Relaxed structures from a DFT study of these cases:
- an N vacancy with added F near the interface of Si3N4 on Si(001)
- an N vacancy near the interface of Si3N4 on Si(001)

They can include metastable forms and reference structures, such as a clean host or a free molecule. Learned potentials proposed many of the starting structures, and made any amorphous part.

A periodic cell (FH18N71Si163), relaxed in r2SCAN:
253
Lattice="11.5491 0 0 0 11.5491 0 0.5542 0.4135 28.1478" pbc="T T T"
N 6.845 3.496 0.032
N 11.395 5.02 0.061
Si 6.576 8.907 0.077
H 0.076 5.993 0.222
N 6.582 10.594 0.174
N 4.025 3.899 0.448
N 4.154 0.186 0.579
Si 9.723 0.441 0.828
Si 9.932 4.532 0.972
Si 9.734 8.439 0.997
Si 2.46 3.456 1.136
Si 5.622 3.773 1.213
Si 2.542 11.512 1.246
Si 2.8 7.727 1.327
Si 5.638 11.385 1.43
Si 5.194 7.817 1.563
Si 9.969 2.362 2.229
Si 2.111 5.666 2.336
Si 9.767 6.364 2.376
Si 5.865 5.789 2.509
Si 9.62 10.191 2.495
Si 5.978 1.901 2.583
Si 2.146 9.637 2.583
Si 2.256 1.808 2.704
Si 5.694 9.661 2.951
Si 8.022 2.168 3.724
Si 0.175 6.056 3.703
Si 0.195 2.155 3.798
Si 7.857 6.05 3.765
Si 0.085 9.892 3.777
Si 3.945 5.775 3.887
Si 7.806 9.854 3.96
Si 4.13 1.938 4.057
Si 3.814 9.742 4.231
Si 0.167 4.118 5.115
Si 7.908 4.088 5.115
Si 0.145 7.934 5.14
Si 0.146 0.236 5.202
Si 7.872 0.281 5.226
Si 7.83 7.89 5.237
Si 4.023 3.937 5.302
Si 3.922 7.706 5.32
Si 3.979 0.136 5.498
Si 9.806 4.08 6.515
Si 9.784 7.878 6.548
Si 9.785 0.201 6.602
Si 2.042 4.05 6.567
Si 5.995 4.054 6.557
Si 1.994 7.866 6.612
Si 5.905 7.859 6.595
Si 1.989 0.227 6.696
Si 5.988 0.209 6.684
Si 9.782 2.176 7.915
Si 9.783 5.975 7.93
Si 9.776 9.79 7.946
Si 2.012 2.181 7.993
Si 5.947 2.175 7.976
Si 2.023 5.956 7.956
Si 5.935 5.957 7.954
Si 2.037 9.79 7.972
Si 5.942 9.78 7.97
Si 3.983 2.196 9.299
Si 7.877 2.189 9.311
Si 11.653 2.188 9.348
Si 3.974 5.997 9.279
Si 7.855 5.986 9.301
Si 11.679 5.969 9.329
Si 3.986 9.811 9.3
Si 7.853 9.774 9.334
Si 11.684 9.778 9.346
Si 3.982 0.223 10.591
Si 7.853 0.224 10.593
Si 11.682 0.211 10.616
Si 3.961 4.122 10.678
Si 7.841 4.112 10.704
Si 11.668 4.106 10.733
Si 3.978 7.888 10.693
Si 7.837 7.855 10.73
Si 11.699 7.854 10.738
Si 5.914 0.267 11.916
Si 9.762 0.177 11.95
Si 2.065 0.254 11.95
Si 5.88 4.158 12.035
Si 2.061 4.134 12.079
Si 9.75 4.129 12.085
Si 9.765 7.824 12.088
Si 2.086 7.883 12.122
Si 5.88 7.88 12.09
Si 9.755 2.117 13.252
Si 2.074 2.163 13.334
Si 5.816 2.192 13.277
Si 9.769 9.805 13.315
Si 2.051 9.914 13.331
Si 5.946 9.913 13.275
Si 2.099 5.976 13.591
Si 5.85 5.986 13.567
Si 9.759 5.978 13.592
Si 7.784 2.1 14.48
Si 11.664 2.101 14.598
Si 4.026 10.077 14.582
Si 3.955 2.27 14.747
Si 7.854 9.784 14.652
Si 11.662 9.852 14.683
Si 7.778 5.958 14.944
Si 11.721 5.979 14.977
Si 3.981 5.962 15.103
Si 7.805 0.232 15.841
Si 11.56 0.241 16.003
Si 7.808 3.824 16.024
Si 4.073 8.246 15.96
Si 3.973 0.385 16.092
Si 11.674 3.865 16.122
Si 7.805 7.987 16.215
Si 11.782 8.048 16.198
Si 3.962 3.842 16.565
Si 9.584 0.788 17.235
Si 1.933 0.298 17.328
Si 6.016 0.261 17.326
Si 9.707 3.261 17.255
Si 2.272 8.742 17.334
H 9.731 9.922 17.285
Si 9.793 8.422 17.408
Si 5.868 8.623 17.43
Si 6.179 3.225 17.622
Si 1.78 3.366 17.755
N 6 10.245 18.118
N 2.031 10.32 18.189
N 6.378 1.593 18.433
N 1.598 1.676 18.417
N 2.588 7.55 18.55
H 11.529 6.645 18.705
N 5.509 7.612 18.792
N 9.676 4.098 18.85
N 6.577 4.44 18.86
N 1.257 4.519 19.013
H 5.43 10.258 18.962
N 3.876 5.24 19.329
H 6.314 7.23 19.279
Si 4.053 6.954 19.382
Si 1.065 7.376 19.392
Si 9.172 11.597 19.482
Si 8.113 4.199 19.68
Si 11.216 4.212 19.736
Si 10.104 8.672 19.731
N 11.845 8.888 19.846
N 10.822 0.337 19.919
Si 0.726 1.286 19.907
Si 5.216 4.345 19.944
Si 1.569 10.103 19.861
F 4.622 2.854 20.012
Si 7.158 1.263 20.091
Si 2.35 5.094 20.244
N 9.105 10.009 20.232
N 11.781 2.768 20.522
N 7.634 2.811 20.617
N 2.805 9.279 20.671
H 3.693 9.755 20.739
N 1.677 6.628 20.774
H 6.305 8.903 20.798
H 10.943 11.345 20.768
N 1.599 11.57 20.818
N 9.365 7.698 21.013
N 8.328 5.106 21.156
N 4.222 7.063 21.205
N 10.931 4.993 21.279
N 6.242 0.637 21.457
Si 2.742 7.815 21.515
N 5.615 4.765 21.562
H 6.493 5.287 21.604
Si 8.482 9.147 21.616
N 6.743 9.254 21.648
N 2.93 4.472 21.744
Si 9.615 6.12 21.726
Si 11.168 3.356 21.977
Si 8.255 3.59 22.003
N 3.161 1.675 22.237
Si 4.264 5.599 22.168
N 9.694 2.68 22.349
Si 5.929 10.603 22.325
N 4.272 11.014 22.261
Si 2.641 11.537 22.253
Si 4.81 1.192 22.361
H 11.589 8.804 22.572
Si 2.487 3.151 22.748
H 11.024 11.499 22.852
N 0.799 2.987 23.131
N 11.339 7.967 23.084
N 2.433 8.132 23.095
N 8.999 9.477 23.278
N 9.349 6.373 23.47
N 7.976 3.796 23.722
N 2.057 10.857 23.805
N 8.247 0.922 23.936
N 5.391 1.813 23.884
Si 9.088 2.399 23.911
N 4.254 5.897 23.871
Si 1.162 7.437 23.924
Si 9.859 8.038 23.885
N 10.873 11.491 23.855
N 1.404 5.793 24.054
N 6.319 10.706 24.057
H 4.466 7.944 24.184
Si 9.22 11.035 24.232
N 3.084 3.502 24.302
Si 2.697 9.283 24.321
H 0.62 5.281 24.447
Si 6.644 0.804 24.545
Si 8.411 5.299 24.503
Si 2.852 5.174 24.713
N 4.344 8.833 24.661
Si 12.001 2.746 24.784
Si 0.782 11.534 24.802
N 7.059 6.272 24.888
N 10.297 2.526 25.034
Si 4.437 2.731 25.042
Si 5.512 5.596 24.996
N 1.452 8.436 25.334
Si 5.631 9.723 25.294
N 1.279 1.489 25.532
N 10.135 8.358 25.603
N 5.236 4.08 25.744
N 11.969 4.094 25.845
N 8.831 10.793 25.915
N 9.12 4.849 26.034
Si 10.342 3.711 26.235
N 11.905 10.697 26.176
N 6.597 0.99 26.264
N 3.904 1.72 26.335
N 7.002 8.789 26.318
Si 11.701 9.015 26.285
Si 8.846 9.177 26.398
N 2.831 5.293 26.453
Si 6.775 7.027 26.455
N 4.779 10.57 26.487
N 5.2 6.461 26.552
Si 2.284 1.71 26.949
H 4.038 10.031 26.918
Si 5.028 0.62 27.011
Si 4.45 5.001 27.042
Si 1.417 4.568 27.126
Si 8.021 11.9 27.09
H 10.348 3.228 27.616
Si 8.581 5.038 27.697
N 7.786 6.536 27.709
N 9.05 1.32 27.927
N 2.029 3.178 27.935
Si 12.002 11.057 27.854
H 2.986 8.332 28.042
N 2.032 11.877 28.006
H 7.737 2.941 28.132
H 8.381 7.267 28.09
N 8.854 8.947 28.102
N 11.623 9.227 28.056

A periodic cell (FH18N71Si163, charge -1, net moment 1 μB), relaxed in r2SCAN:
253
Lattice="11.5491 0 0 0 11.5491 0 0.5542 0.4135 28.1478" pbc="T T T"
N 6.839 3.495 0.049
N 11.394 5.028 0.073
Si 6.582 8.9 0.074
H 0.036 6.016 0.197
N 6.603 10.583 0.208
N 4.008 3.943 0.475
N 4.157 0.167 0.603
Si 9.732 0.441 0.826
Si 9.93 4.527 0.972
Si 9.741 8.438 0.991
Si 2.446 3.479 1.15
Si 5.611 3.783 1.22
Si 2.799 7.73 1.337
Si 2.544 11.514 1.265
Si 5.644 11.376 1.448
Si 5.194 7.819 1.566
Si 9.97 2.361 2.231
Si 2.098 5.674 2.349
Si 9.764 6.362 2.378
Si 5.861 5.793 2.519
Si 9.623 10.188 2.494
Si 5.97 1.904 2.587
Si 2.142 9.637 2.595
Si 2.255 1.818 2.71
Si 5.694 9.654 2.966
Si 8.018 2.171 3.724
Si 0.165 6.059 3.714
Si 0.192 2.155 3.805
Si 7.854 6.054 3.769
Si 0.08 9.89 3.786
Si 3.937 5.78 3.894
Si 7.809 9.851 3.963
Si 4.125 1.943 4.066
Si 3.811 9.741 4.241
Si 0.161 4.119 5.122
Si 7.903 4.09 5.117
Si 0.141 0.236 5.208
Si 7.867 0.282 5.227
Si 0.138 7.935 5.152
Si 7.827 7.891 5.245
Si 4.015 3.941 5.308
Si 3.915 7.707 5.33
Si 3.971 0.137 5.503
Si 9.798 4.081 6.519
Si 9.778 0.202 6.605
Si 2.035 4.052 6.576
Si 5.988 4.058 6.558
Si 1.987 7.866 6.624
Si 5.899 7.86 6.601
Si 9.777 7.88 6.559
Si 1.983 0.227 6.704
Si 5.981 0.209 6.685
Si 9.773 2.178 7.917
Si 9.774 5.975 7.937
Si 2.003 2.182 8.001
Si 5.934 2.177 7.974
Si 2.015 5.956 7.967
Si 5.926 5.958 7.959
Si 2.03 9.791 7.982
Si 5.933 9.781 7.975
Si 9.767 9.793 7.954
Si 3.975 2.196 9.304
Si 7.862 2.191 9.306
Si 3.967 5.997 9.289
Si 7.844 5.986 9.305
Si 11.669 5.97 9.338
Si 3.98 9.811 9.31
Si 7.843 9.775 9.341
Si 11.641 2.19 9.352
Si 11.675 9.78 9.354
Si 3.973 0.226 10.599
Si 7.834 0.231 10.589
Si 11.668 0.215 10.622
Si 3.954 4.12 10.687
Si 7.827 4.108 10.701
Si 11.657 4.107 10.741
Si 3.97 7.888 10.704
Si 7.824 7.853 10.735
Si 11.686 7.855 10.747
Si 9.738 0.185 11.944
Si 5.904 0.269 11.927
Si 2.053 0.26 11.954
Si 5.875 4.154 12.043
Si 2.051 4.136 12.086
Si 9.73 4.126 12.084
Si 9.749 7.821 12.095
Si 2.073 7.883 12.129
Si 5.874 7.877 12.102
Si 9.746 2.118 13.255
Si 2.07 2.167 13.343
Si 5.814 2.192 13.293
Si 9.723 9.814 13.303
Si 2.028 9.92 13.33
Si 5.929 9.914 13.285
Si 2.091 5.976 13.599
Si 5.841 5.979 13.577
Si 9.737 5.966 13.594
Si 7.786 2.097 14.498
Si 11.655 2.101 14.6
Si 4.004 10.076 14.581
Si 7.829 9.784 14.678
Si 11.613 9.865 14.652
Si 3.951 2.283 14.76
Si 7.765 5.959 14.964
Si 11.699 5.957 14.967
Si 3.977 5.97 15.112
Si 7.804 0.235 15.87
Si 11.542 0.238 15.998
Si 7.825 3.819 16.042
Si 4.042 8.249 15.959
Si 3.964 0.387 16.084
Si 11.695 3.849 16.141
Si 11.69 8.043 16.125
Si 7.76 7.989 16.251
Si 3.973 3.856 16.586
Si 2.153 8.665 17.235
Si 1.925 0.256 17.308
Si 5.998 0.28 17.336
Si 9.59 0.785 17.271
Si 9.73 3.249 17.274
H 9.707 9.919 17.287
Si 9.76 8.421 17.428
Si 5.812 8.652 17.462
Si 6.193 3.237 17.641
Si 1.807 3.321 17.782
N 1.991 10.253 18.099
N 5.957 10.278 18.127
N 1.625 1.617 18.424
N 6.379 1.601 18.448
N 2.386 7.396 18.362
N 6.623 4.485 18.841
N 5.415 7.7 18.834
N 9.715 4.061 18.876
H 11.381 6.572 18.861
N 1.298 4.462 19.043
H 5.39 10.281 18.975
H 6.141 7.064 19.143
N 3.884 5.421 19.342
Si 1.004 7.312 19.4
Si 3.875 7.233 19.465
Si 9.209 11.59 19.539
Si 8.138 4.188 19.684
F 4.575 3.017 19.814
Si 11.267 4.155 19.764
Si 10.122 8.661 19.752
Si 1.745 9.951 19.796
Si 0.798 1.179 19.937
Si 5.217 4.501 19.879
N 11.861 8.859 19.863
N 10.878 11.816 19.974
Si 7.137 1.249 20.111
Si 2.413 5.095 20.236
N 9.12 9.996 20.247
N 3.039 8.955 20.28
N 11.817 2.681 20.532
N 7.638 2.798 20.617
H 11.041 11.12 20.69
N 1.705 6.596 20.771
N 1.748 11.427 20.795
H 6.278 8.9 20.857
N 9.369 7.687 21.029
N 8.374 5.081 21.156
N 10.972 4.931 21.321
N 4.238 7.055 21.345
H 3.941 9.863 21.264
N 6.158 0.666 21.503
N 5.659 4.813 21.513
Si 2.764 7.823 21.507
H 6.519 5.359 21.566
Si 8.465 9.153 21.625
N 2.966 4.429 21.75
Si 9.642 6.102 21.74
N 6.747 9.327 21.657
Si 11.19 3.268 21.98
Si 8.278 3.573 22.001
N 4.165 10.501 22.078
Si 4.296 5.582 22.19
Si 2.803 11.523 22.246
N 3.324 1.619 22.257
Si 5.093 1.881 22.263
Si 5.842 10.651 22.316
N 9.7 2.626 22.35
H 11.536 8.687 22.445
Si 2.552 3.077 22.739
H 11.052 11.506 22.862
N 2.319 8.323 22.999
N 0.849 2.939 23.128
N 11.31 7.918 23.061
H 0.976 5.306 23.287
N 8.999 9.477 23.296
N 9.325 6.364 23.476
N 8 3.785 23.718
Si 9.099 2.382 23.92
N 4.28 5.859 23.897
Si 1.165 7.482 23.891
Si 9.848 8.024 23.885
N 2.164 10.955 23.854
N 10.912 11.48 23.868
N 8.254 0.903 23.97
N 5.468 1.901 23.977
N 1.452 5.837 24.004
H 4.465 7.959 24.131
N 6.202 10.758 24.056
Si 9.253 11.028 24.247
N 3.097 3.48 24.316
Si 2.713 9.34 24.285
Si 8.409 5.289 24.509
Si 6.641 0.807 24.575
Si 2.85 5.159 24.703
N 4.319 8.799 24.685
Si 12.032 2.778 24.792
Si 0.833 11.564 24.81
N 7.062 6.26 24.92
N 10.322 2.544 25.023
Si 5.512 5.6 25.033
Si 4.457 2.75 25.104
N 1.469 8.438 25.309
Si 5.59 9.725 25.289
N 1.276 1.517 25.575
N 10.149 8.357 25.601
N 5.226 4.104 25.816
N 11.982 4.124 25.835
N 8.853 10.79 25.933
N 9.115 4.841 26.043
Si 10.365 3.733 26.222
N 11.949 10.697 26.173
N 6.598 0.955 26.3
N 7.011 8.795 26.324
Si 11.721 9.016 26.268
N 3.913 1.716 26.373
N 2.815 5.335 26.442
Si 8.858 9.17 26.398
Si 6.781 7.034 26.471
N 4.767 10.541 26.524
N 5.199 6.495 26.578
Si 5.024 0.596 27.033
Si 2.287 1.729 26.975
H 4.03 9.999 26.957
Si 1.41 4.594 27.115
Si 4.428 5.051 27.068
Si 8.03 11.888 27.11
H 10.366 3.243 27.605
Si 8.578 5.029 27.699
N 7.787 6.531 27.728
Si 12.012 11.058 27.849
N 9.051 1.323 27.94
N 2.034 3.211 27.941
N 11.629 9.228 28.048
N 2.031 11.895 28.032
H 7.722 2.937 28.144
H 8.39 7.256 28.107
H 2.979 8.333 28.054
N 8.862 8.936 28.104

A periodic cell (FH18N71Si163), relaxed in HSE06:
253
Lattice="11.5491 0 0 0 11.5491 0 0.5542 0.4135 28.1478" pbc="T T T"
N 6.853 3.496 0.04
N 11.401 4.997 0.076
Si 6.567 8.9 0.066
H 0.055 5.98 0.203
N 6.569 10.585 0.171
N 4.032 3.903 0.45
N 4.148 0.183 0.578
Si 9.714 0.434 0.831
Si 9.932 4.522 0.975
Si 9.728 8.441 0.988
Si 2.47 3.457 1.136
Si 5.626 3.774 1.213
Si 2.539 11.511 1.245
Si 2.807 7.722 1.35
Si 5.63 11.378 1.428
Si 5.197 7.814 1.575
Si 9.964 2.354 2.23
Si 2.116 5.657 2.341
Si 9.772 6.362 2.372
Si 5.87 5.784 2.514
Si 9.622 10.187 2.496
Si 5.975 1.896 2.58
Si 2.152 9.638 2.591
Si 2.259 1.807 2.704
Si 5.696 9.66 2.955
Si 8.02 2.163 3.725
Si 0.179 6.051 3.704
Si 0.195 2.152 3.797
Si 7.863 6.047 3.767
Si 0.088 9.889 3.779
Si 3.949 5.772 3.889
Si 7.809 9.852 3.962
Si 4.131 1.936 4.059
Si 3.818 9.743 4.238
Si 0.167 4.115 5.116
Si 7.91 4.084 5.116
Si 0.149 7.93 5.14
Si 0.147 0.234 5.202
Si 7.874 0.279 5.229
Si 7.833 7.888 5.238
Si 4.025 3.934 5.305
Si 3.926 7.704 5.319
Si 3.982 0.136 5.503
Si 9.807 4.076 6.516
Si 9.788 7.875 6.548
Si 9.787 0.199 6.604
Si 2.043 4.048 6.567
Si 5.998 4.052 6.558
Si 1.998 7.864 6.612
Si 5.907 7.857 6.595
Si 1.99 0.226 6.697
Si 5.991 0.208 6.687
Si 9.784 2.173 7.917
Si 9.785 5.972 7.931
Si 9.778 9.787 7.947
Si 2.013 2.18 7.994
Si 5.95 2.173 7.979
Si 2.025 5.954 7.956
Si 5.938 5.955 7.955
Si 2.039 9.789 7.972
Si 5.944 9.777 7.971
Si 3.985 2.193 9.3
Si 7.879 2.187 9.313
Si 11.655 2.186 9.349
Si 3.976 5.995 9.279
Si 7.857 5.984 9.302
Si 11.681 5.967 9.329
Si 3.988 9.808 9.301
Si 7.856 9.771 9.335
Si 11.687 9.775 9.346
Si 3.984 0.221 10.591
Si 7.855 0.221 10.594
Si 11.684 0.209 10.617
Si 3.963 4.12 10.678
Si 7.843 4.109 10.706
Si 11.67 4.104 10.734
Si 3.979 7.886 10.694
Si 7.838 7.853 10.732
Si 11.701 7.852 10.74
Si 5.915 0.264 11.917
Si 9.764 0.175 11.951
Si 2.067 0.251 11.951
Si 5.881 4.156 12.036
Si 2.062 4.131 12.079
Si 9.752 4.128 12.086
Si 9.767 7.822 12.089
Si 2.088 7.88 12.124
Si 5.881 7.877 12.091
Si 9.757 2.115 13.251
Si 2.074 2.16 13.334
Si 5.817 2.189 13.277
Si 9.77 9.803 13.316
Si 2.051 9.913 13.333
Si 5.946 9.911 13.276
Si 2.099 5.973 13.591
Si 5.85 5.983 13.568
Si 9.76 5.976 13.593
Si 7.786 2.099 14.478
Si 11.663 2.099 14.598
Si 4.026 10.076 14.584
Si 3.956 2.268 14.747
Si 7.855 9.782 14.653
Si 11.662 9.85 14.686
Si 7.778 5.956 14.944
Si 11.721 5.978 14.977
Si 3.98 5.955 15.104
Si 7.805 0.233 15.839
Si 11.558 0.241 16.005
Si 7.806 3.819 16.024
Si 4.068 8.242 15.958
Si 3.973 0.384 16.095
Si 11.673 3.863 16.121
Si 7.804 7.986 16.214
Si 11.783 8.046 16.201
Si 3.962 3.837 16.566
Si 9.582 0.79 17.234
Si 1.93 0.303 17.329
Si 6.019 0.261 17.326
Si 9.706 3.259 17.255
Si 2.27 8.751 17.337
H 9.731 9.932 17.269
Si 9.794 8.431 17.404
Si 5.863 8.622 17.425
Si 6.181 3.216 17.626
Si 1.777 3.366 17.756
N 5.995 10.244 18.107
N 2.029 10.324 18.187
N 6.384 1.589 18.436
N 1.595 1.681 18.413
N 2.589 7.564 18.555
H 11.53 6.659 18.686
N 9.675 4.095 18.847
N 5.502 7.618 18.791
N 6.578 4.436 18.857
N 1.254 4.521 19.012
H 5.43 10.257 18.951
N 3.873 5.247 19.322
H 6.306 7.238 19.276
Si 4.047 6.962 19.385
Si 1.066 7.385 19.385
Si 9.177 11.599 19.48
Si 8.114 4.197 19.678
Si 11.213 4.211 19.734
Si 10.106 8.676 19.729
N 11.846 8.893 19.84
N 10.829 0.336 19.912
Si 0.726 1.289 19.902
Si 5.214 4.353 19.938
Si 1.566 10.108 19.858
F 4.622 2.865 19.998
Si 7.159 1.268 20.093
Si 2.349 5.1 20.238
N 9.114 10.014 20.231
N 11.778 2.771 20.52
N 7.637 2.816 20.619
N 2.795 9.286 20.68
H 10.956 11.332 20.749
N 1.671 6.63 20.766
H 6.312 8.911 20.803
H 3.681 9.762 20.762
N 1.6 11.575 20.812
N 9.369 7.706 21.013
N 8.329 5.109 21.15
N 4.21 7.065 21.201
N 10.925 4.993 21.276
N 6.241 0.644 21.461
Si 2.729 7.815 21.512
N 5.614 4.777 21.55
H 6.495 5.289 21.594
Si 8.49 9.156 21.615
N 6.754 9.27 21.645
N 2.929 4.475 21.739
Si 9.614 6.125 21.726
Si 11.169 3.361 21.975
Si 8.263 3.597 22.001
N 3.164 1.676 22.237
Si 4.259 5.6 22.161
Si 2.642 11.539 22.247
N 9.696 2.683 22.348
Si 5.935 10.613 22.325
N 4.276 11.019 22.262
Si 4.811 1.191 22.367
H 11.59 8.78 22.564
Si 2.488 3.153 22.745
H 11.011 11.527 22.859
N 0.801 2.994 23.128
N 11.336 7.953 23.086
N 2.428 8.129 23.095
N 9.006 9.485 23.275
N 9.336 6.382 23.466
N 7.986 3.801 23.718
N 2.05 10.861 23.795
N 8.248 0.928 23.946
N 5.391 1.81 23.888
Si 9.092 2.404 23.91
N 4.256 5.892 23.867
Si 1.161 7.433 23.93
Si 9.856 8.042 23.879
N 10.867 11.504 23.86
N 1.41 5.792 24.073
N 6.323 10.707 24.057
H 4.451 7.954 24.189
Si 9.218 11.039 24.237
N 3.082 3.497 24.302
Si 2.686 9.289 24.314
Si 6.644 0.803 24.549
H 0.634 5.282 24.481
Si 8.413 5.301 24.503
Si 2.86 5.168 24.716
N 4.333 8.845 24.659
Si 12.009 2.752 24.782
Si 0.78 11.541 24.798
N 7.056 6.263 24.895
N 10.305 2.541 25.028
Si 4.434 2.724 25.044
Si 5.507 5.593 24.996
N 1.442 8.447 25.327
Si 5.629 9.726 25.293
N 1.282 1.492 25.531
N 10.129 8.367 25.596
N 5.227 4.078 25.741
N 11.975 4.094 25.849
N 8.821 10.792 25.916
N 9.126 4.857 26.034
Si 10.346 3.718 26.235
N 11.902 10.706 26.172
N 6.593 0.986 26.266
N 3.904 1.711 26.335
N 6.997 8.785 26.318
Si 11.69 9.028 26.275
Si 8.838 9.177 26.395
N 2.833 5.287 26.457
N 5.198 6.455 26.547
Si 6.772 7.021 26.455
N 4.783 10.564 26.492
H 4.037 10.027 26.911
Si 5.028 0.613 27.013
Si 2.286 1.706 26.951
Si 4.45 4.995 27.042
Si 1.423 4.558 27.133
Si 8.014 11.895 27.095
H 10.335 3.22 27.614
Si 8.583 5.039 27.695
N 7.78 6.535 27.713
N 9.039 1.309 27.937
N 2.042 3.173 27.939
Si 11.993 11.06 27.851
N 11.61 9.236 28.044
N 2.023 11.879 28.01
H 7.745 2.943 28.14
H 8.376 7.269 28.085
H 2.994 8.327 28.066
N 8.846 8.942 28.097
